Simulation summary

Ti4AlBN2 in P6_3/mmc
functional: phonons alone in r²SCAN, at 300 K
mean free path of conduction electrons at 300 K with the r2SCAN meta-GGA: 6.4 nm

AgZnGaTe3 in C2221
functional: r2SCAN meta-GGA
high-frequency dielectric constant ε∞ (r2SCAN): 9.32

rhombohedral BiAlO3 in R3c, (10-14) surface
functional: r2SCAN meta-GGA
surface formation energy: 1.20 J/m²

Sc5Pt2Bi in I4/mcm, compare: mixture
functional: BEEF-vdW against the same mixture relaxed again
reaction energy for formation from competing phases with the BEEF-vdW functional: 35 meV/atom

Tl2ThTe3 in C2/m
functional: Boltzmann equation in r²SCAN+rVV10
proportion of κL due to wave-like phonon tunnelling at 300 K (Boltzmann equation, r2SCAN): 14.00 %
ratio of maximum to minimum directional lattice thermal conductivity at 300 K from the Boltzmann transport equation with the r2SCAN functional: 1.37
minimum principal component of κph(300 K) from the BTE at the r²SCAN level: 0.64 W/m-K
r2SCAN Boltzmann-equation mean phonon linewidth relative to frequency at 300 K: 4.00 %
direction-averaged lattice thermal conductivity κL at 300 K from dispersion-corrected r2SCAN: 0.70 W/m-K

Sr2Pd3Bi5 in Ibam
functional: Meep, on r²SCAN+rVV10
ER of the wire-grid polarizer (WGP) at 193 nm: 13.9 dB
TM transmittance of the wire-grid polarizer at 193 nm: 27 %

Hf2Cr2C3 (101) surface in C2/m
functional: r2SCAN meta-GGA
electron work function: 3.86 eV

Pt3Bi2S2 in I2_13
functional: r²SCAN+rVV10
net magnetic moment μ: 0.00 μB per atom

Ni14GaSi in P4/mmm
functional: r2SCAN meta-GGA
largest local moment: 0.91 μB
net magnetization: 0.55 T
Fermi-level spin polarization magnitude: 75 %
energy change from FM to the most stable non-FM ordering: 55 meV per magnetic atom

Pb4SnTe5 in R-3m
functional: r²SCAN+rVV10
formation enthalpy: -0.45 eV atom⁻¹

Sc4TiN4 in I4/m
functional: r2SCAN meta-GGA
electrical resistivity of a square nanowire 8 nm wide at 300 K (r2SCAN, with any SOC correction): 50.3 μΩ-cm
Drude relaxation time at 300 K (r2SCAN, with any spin-orbit correction): 16.4 fs
phonon contribution to the electrical resistivity at 77 K (Ziman formula): 1.21 μΩ-cm
ħω_p (r2SCAN, incl. any SOC correction): 3.12 eV
relative increase in electron-phonon resistivity with temperature at 300 K in r²SCAN (spin-orbit correction included, if any): 0.494 % per K
resistivity anisotropy ρ_max/ρ_min (r2SCAN, with any spin-orbit correction): 1.76

spinel CuCrTiS4 in Imma
functional: r2SCAN meta-GGA
elastic shear modulus: 43 GPa
Young's modulus E: 112 GPa